Calculations on substitutional arsenic on the iridium site (AsIr) in pyrite-type iridium dioxide (1/16 substitution) with r2SCAN+SOC yield a density of states within about 0.4 eV of the Fermi level of 0.526 states/eV per atom.
Calculations on a sheet of VSn2PtS8 (space group Cm) (2 layers) with r2SCAN+D3(BJ) yield a cleavage energy of 0.32 J/m2.
Calculations on a neutral vacant gold site (VAu) in InAuNi2Sb (space group P3m1) (45 atoms per supercell) with DFT-LDA yield a density of states within about 0.4 eV of the Fermi level of 0.469 states/eV per atom.
With vdW-DF-cx, we obtain for AuTi4C2As (space group P-6m2) a density of states within about 0.4 eV of the Fermi level of 0.656 states/eV per atom.
Calculations on the (001) surface of Hf2TiC2 (space group C2/m) (17.6 Å film) with PET-OMat-S (machine-learned potential) yield a surface energy of 1.80 J/m2.
With DFT-LDA, we obtain for the (11-20) surface of KScSe2 (space group R-3m) (7.9 Å film) (remark: doubtful: it includes the strain energy of another functional's geometry) a surface energy of 0.60 J/m2.
Calculations on substitutional sulfur on the oxygen site (SO) (next to 2 Ta) in Ta2Ba3NaO9 (space group P-3m1) (1/18 substitution) with OFR2 yield a density of states within about 0.4 eV of the Fermi level of 0.582 states/eV per atom.
Calculations on a (11-20) thin film of Cu3NiCo (approximately 7 Å thick, with Ru on the outermost Co sites) with DFT (PBEsol) yield a work function of 4.52 eV.
With r2SCAN+SOC, we obtain for PbAl11Ru2 (space group P1) (middle one of the dopant pairs) (remark: doubtful: the average over energy may be far from the value at the Fermi level itself, and can even change the other way) a density of states within about 0.4 eV of the Fermi level of 0.270 states/eV per atom.
Calculations on HfV3Al2C2 (space group P3m1) with r2SCAN+SOC yield a density of states within about 0.4 eV of the Fermi level of 0.502 states/eV per atom.
With DFT-LDA, we obtain for Ge4Si3 (space group I-4m2) a calculated widest gap near the Fermi level of 0.260 eV and a calculated gap between filled and empty levels of 0.260 eV.
Calculations on the (10-10) surface of MnNi5 (space group P-62m) (7.4 Å film) with DFT (PBEsol) yield a density of states within about 0.2 eV of the Fermi level of 1.583 states/eV per atom, a spin polarisation near the Fermi level of -54.28 % and a largest spin moment on one atom of 3.078 μB.